Calculated properties

Task: estimate the ωB97M-V/SMD//B3LYP-D4 result for the wet-etch step in which HF, together with H$_3$PO$_4$, breaks the Si-O bond of Si(OH)F$_2$-OH in water (associative mechanism, 3 additional explicit waters, preformed etchant complex at 1 mol/L) (remark: this method missed its lab check).
Answer: maximum Gibbs energy rise from the reactants or any minimum to a later transition state at 25 °C 32.6 kJ mol⁻¹ and log10 of the Eyring rate constant per bond (s⁻¹) at 25 °C and 1 M preassociated etchant 7.1

Q: What does RPBE//rev-vdW-DF2 give for the reaction Al(C2H5)2F* → Al(C2H5)F* + C2H5* on Al/Ru-terminated RuAl(110) (remark: this method puts whole depositions too far uphill)?
A: The ΔE$_{rxn}$ (species adsorbed separately) is -0.23 eV.

Q: What does r2SCAN meta-GGA give for an interstitial H defect in the near-interface region of model 3 of the SiO$_2$/Si(001) stack (site in a-SiO$_2$ at 1.3 Å from interface no. 1, coordinated by 1 Si in the +1 state and by 1 Si in the -1 state) (remark: one site in one model; one charge is only metastable; its rebonding leaves an atom further out short of a bond; the H stays a proton, with its electrons on the stack's own atoms; the same calculation in HSE06 missed its lab check)?
A: The +1/0 trap level above the silicon valence band edge is 1.23 eV and the 0/-1 trap level above the silicon valence band edge is 0.83 eV.

Q: What does r2SCAN+rVV10 give for the band of the antisymmetric Ru-C stretch of CH bonded to two C and Ru (one mode per cell) at the reacting site after the step O-H* + RuCp2 → O-Ru(C5H5)* + CpH on hydroxylated (-111) face of monoclinic-phase HfO$_2$ with singly coordinated OH at 2.3 nm⁻² and bridging OH at 2.3 nm⁻² (lateral cell size 1.3 nm²) (remark: the product may have lower forms)?
A: The mean bond distance of the stretching bonds is 2.144 Å and the bond-projected interatomic force constant in Cartesian coordinates is 7.5 eV/Å².

Q: What does r2SCAN+rVV10 with HSE06 band edges + a hydrogenic model with r2SCAN's band mass give for the point defect Nb$_\text{Pb}$ in galena (lead sulfide) (Fm-3m) (under the most favourable growth conditions for the dopant, Δμ_Nb = -1.57 eV and Δμ_Pb = 0 eV relative to the elemental phases) (remark: not checked against measurements)?
A: The formation energy (charge +2, Fermi level at VBM) is 0.52 eV, the formation energy (charge +1, Fermi level at VBM) is 1.32 eV and the formation energy (charge 0, Fermi level at VBM) is 2.12 eV.

Task: estimate the r2SCAN+rVV10 result for the band of the bend of OH bonded to Ga (one mode per cell) at the reacting site after the step O-H* + O-AlCl2* → (O)2AlCl* + HCl (earlier: AlCl3 monomer binds at O-H and loses Cl as HCl) on amorphous InGaZnO$_4$ surface model (OH coverage = 6.9 nm⁻²) (lateral cell size 1.2 nm²) (remark: one small patch, and a learned potential made the glass; other bonds also changed, which the equation doesn't show; the product may have lower forms).
Answer: weight of the assigned motion in the band 72 %

Q: What does transition-state theory on RPBE with r2SCAN+rVV10's prefactor give for an isolated Ni adatom on strained Al(111) (in-plane ε$_{xx}$ = ε$_{yy}$ = −1.5%) (remark: not checked against measurements; only a scale, as the barrier is under 3 kT)?
A: The per-path rate constant for hopping in the lowest-barrier direction at 25 °C is 4e+11 s⁻¹, the per-path rate constant for hopping in the lowest-barrier direction at 100 °C is 5.9e+11 s⁻¹, the per-path rate constant for hopping in the lowest-barrier direction at 250 °C is 9.2e+11 s⁻¹ and the per-path rate constant for hopping in the lowest-barrier direction at 400 °C is 1.2e+12 s⁻¹.

Task: estimate the rev-vdW-DF2//r2SCAN+rVV10 result for the etch step *PH + HCl(g) → Cl (on 1 Ga) + *PH-H (HCl splitting its H-Cl bond; once the site has reacted with 1 HCl) on clean GaP(110) slab (lateral cell area of 1.25 nm²) (remark: not checked against measurements).
Answer: ΔE$_{ads}$ before reaction (negative if bound) -0.75 eV and reaction energy referenced to the separated reactants -0.45 eV

Task: estimate the r2SCAN ΔSCF result for an O atom (of a hydroxyl; neighbours Zn at 2.00 Å (which has 4 O), In at 2.32 Å (6 O), In at 2.46 Å (6 O); H at 0.969 Å; 0.97 Å from the defect) at an O vacancy holding two H (charge +2; as one H on metal and a hydroxyl; the missing O was bonded to 1 In and 2 Zn; nearest metals Zn at 1.7 Å, In at 2.1 Å, Zn at 2.5 Å, In at 3.4 Å and In at 3.5 Å) in amorphous In-Zn mixed oxide with a molar In-to-Zn ratio of 2:1 (remark: a learned potential made the glass; without the cell's charged background, about 0.2 eV higher per unit of positive charge).
Answer: ΔE$_B$(O 1s) with respect to the pristine-film O average 2.05 eV

Q: What does RPBE//rev-vdW-DF2 give for the reaction HfI4* + H* → HfI3* + HI* on Hf/N-terminated HfN(100) (remark: freeing the products takes more than this barrier; a reactant or product has no intact minimum)?
A: The reaction barrier referenced to the separately adsorbed reactants is 2.60 eV.

Q: What does PBEsol on HSE06 geometries give for O$_\text{As}$-Sn$_\text{Ga}$ in GaAs (gallium arsenide) (charge +1, spin 1/2, about C3v symmetry, nucleus: Ga with 4 As at 2.45 to 2.46 Å, 8.11 Å from the atom with the most spin, mean of 3 alike) (remark: this charge is never the stable one; the isotropic part lacks core polarization)?
A: The gallium-69 contact hyperfine constant is 12.3 MHz and the ⁶⁹Ga anisotropic hyperfine parameter b (A∥ = a + 2b) is 1.73 MHz.

Q: What does HSE06 ΔSCF on r2SCAN+rVV10 geometries give for a surface Zn atom (bonded to 3 O, and to C of the adsorbate; 0.2 Å above the adsorbate-free surface's top heavy atom) beside the adsorbed product of the step ZnEt2 → ZnEt* + Et* on pristine (10-10)-oriented slab of wurtzite-phase ZnO (surface coverage 0.75 nm⁻²) (remark: its lab check passed, but had no case like this; the product may have lower forms)?
A: The ΔBE(Zn 2p3/2) vs. the substrate peak is -0.24 eV.

Q: What does r2SCAN meta-GGA give for an In atom (bonded to 6 O; 3.88 Å from the defect) at interstitial H (charge -1; as H on metal; nearest metals Ga at 1.6 Å, In at 2.3 Å, Zn at 2.7 Å, In at 2.8 Å and In at 3.3 Å) in amorphous In-Ga-Zn oxide (In:Ga:Zn = 3:2:1) (remark: such values missed their lab check, which had only other elements; a learned potential made the glass; usually not the lowest form at this charge)?
A: The ¹¹⁵In nuclear quadrupole coupling constant (C_Q) is -294 MHz and the η$_Q$ is 0.48.

Q: What does HSE06 on r2SCAN geometries give for an O atom (bonded to 1 In and 2 Ga; 2.44 Å from the defect) at interstitial H (charge -1; as H on metal; nearest metals Ga at 1.7 Å, Ga at 1.8 Å, Ga at 2.7 Å, Ga at 3.2 Å and Ga at 3.2 Å) in amorphous In-Ga mixed oxide with a molar In-to-Ga ratio of 1:5 (remark: such values missed their lab check; a learned potential made the glass; usually not the lowest form at this charge)?
A: The electric quadrupole coupling constant C_Q of the O-17 nucleus is 5.81 MHz.

Task: estimate the r2SCAN meta-GGA result for Sn on C's site next to interstitial C in C (Fd-3m) (charge -2, Cs symmetry, local vibrational mode: the 5th highest of 6 found about its light atoms, mostly of atoms other than the defect's C) (remark: the defect has a further local mode, which wasn't calculated).
Answer: harmonic frequency ω 1415 cm^-1 and harmonic frequency with ¹³C substituted for ¹²C at the defect C atom 1414 cm^-1

Task: estimate the LC-ωPBE-D3(BJ)/SMD//B3LYP-D4 result for the aqueous cleavage of the Ga-O bond of Ga(OH)2(H2O)-OZn(OH)(H2O)2 (a cluster model of an oxide of In, Ga, Zn or Sn, such as IGZO or ITO) by HF2⁻ (explicit solvation by 3 further H2O, 1 mol dm⁻³ etchant, mechanism in which the metal first coordinates the new ligand) (remark: this method missed its lab check; includes the metal's uptake of water; the metal may hold too few waters; forms with a further bridge, which can be much lower, were left out).
Answer: ΔG of the product complex vs. separated reactants (25 °C) -3.7 kJ mol⁻¹

Task: estimate the ωB97M-V/SMD//B3LYP-D4 result for Si–H bond breaking in the silicon cluster model Si(SiH$_3$)(OH)$_2$–H by neutral HF and the H$_3$O⁺ cation in aqueous solution (associative mechanism, 3 additional explicit waters, preformed etchant complex at 1 mol/L) (remark: this method missed its lab check).
Answer: electronic part (gas phase) of the Gibbs activation barrier at 25 °C 42.5 kJ mol⁻¹, continuum solvation contribution to the Gibbs energy of activation at 25 °C -32.7 kJ mol⁻¹, ΔZPE‡ at 25 °C 5.3 kJ mol⁻¹, finite-temperature enthalpy correction to the Gibbs free energy barrier (without ZPVE) at 25 °C -0.1 kJ mol⁻¹ and −TΔS‡ at 25 °C 52.5 kJ mol⁻¹

Q: What does r2SCAN+rVV10 give for the reaction WF6 → WF5* + F* (dissociative adsorption) on unpassivated RuO$_2$(110) surface (1.18 nm² slab cell) (remark: r2SCAN+rVV10's magnetism here may be an artefact)?
A: The ΔZPE‡ (transition state minus adsorbed state) is -0.02 eV, the zero-point energy correction to the transition-state energy relative to the separated reactants is 0.05 eV, the ZPE contribution to the adsorption energy of the precursor state before reaction is 0.07 eV and the change in the product's energy relative to the separated reactants on including ZPE is 0.02 eV.

Task: estimate the DD-RSH-CAM result for the point defect Pt$_\text{Zn}$ in ordered Mg$_{0.125}$Zn$_{0.875}$Se (F-43m) (atomically ordered alloy, substitution at the 4b Wyckoff site, 4 neighbouring Se atoms, average site–Se distance 2.47 Å).
Answer: distance between Pt and its nearest neighbor Se in the -2 charge state 2.38 Å and off-centre displacement of the Pt atom at charge -2 1.09 Å

Task: estimate the DFT-LDA result for In-substituted Zn$_{0.67}$Mg$_{0.33}$O in the zinc blende structure, 12.5% of cation sites, charge-balanced by empty cation sites (6.25% of cation sites) (no applied stress, one SQS realization with cell contents Zn$_{23}$Mg$_{16}$In$_6$O$_{48}$) (remark: not checked against measurements).
Answer: a-axis length 4.526 Å

Q: What does optB88-vdW//rev-vdW-DF2 give for CH$_4$(ads) → CH$_3$(ads) + H(ads) on Al-terminated Al$_3$Ti(110) at a CH$_3$ precoverage of 8.6 nm⁻² (simulation cell of 1.4 nm² in the surface plane) (remark: the same calculation in rev-vdW-DF2 missed its lab check on clean surfaces' barriers; the surface itself rearranges; the layer rearranges into a lower form than its reference; an adsorbed state may be short-lived; the layer has a lower arrangement that the search missed; counts from the reactant's rearranged layer; the top may be too high, as its layer is in a higher form than the reactant's; the layer is metastable)?
A: The activation barrier relative to the adsorbed reactant is 2.90 eV.

Q: What does HSE06 hybrid DFT give for the point defect Rh$_\text{Al}$ in ordered In$_{0.25}$Al$_{0.75}$P (P-43m) (ordered alloy, elemental reference states for all atomic chemical potentials) (remark: a hybrid suits this metal reservoir poorly; not checked against measurements)?
A: The formation energy (charge -2, Fermi level at VBM) is 5.57 eV.

Task: estimate the r2SCAN-D4/SMD//B3LYP-D4 result for the aqueous cleavage of the Si-H bond of Si(OSiH3)2(SiH3)-H (a cluster model of silicon's native oxide) by F⁻ with NH4⁺ (associative mechanism, 3 additional explicit waters, preformed etchant complex at 1 mol/L) (remark: this method missed its lab check).
Answer: maximum Gibbs energy rise from the reactants or any minimum to a later transition state at 25 °C 48.1 kJ mol⁻¹ and log10 of the Eyring rate constant per bond (s⁻¹) at 25 °C and 1 M preassociated etchant 4.4

Task: estimate the harmonic transition-state theory on r2SCAN+rVV10//rev-vdW-DF2 result for the reaction Ti(N(CH3)2)3(Cp)* → Ti(N(CH3)2)2(Cp)* + N(CH3)2* on Si-terminated C54-TiSi2(111) precovered with 7.7 CH3 per nm² (simulation cell of 1.82 nm² in the surface plane) (remark: the same calculation in rev-vdW-DF2 missed its lab check on clean surfaces' barriers; the barrier may be too high, as the path starts above the reactants' lowest state; the surface itself rearranges; the layer rearranges into a higher form than its reference, and a lower one may exist; may be too fast, as any rise to the separated fragments isn't counted).
Answer: log10 of the reactive sticking coefficient at 300 °C, neglecting site blocking by the layer -20.1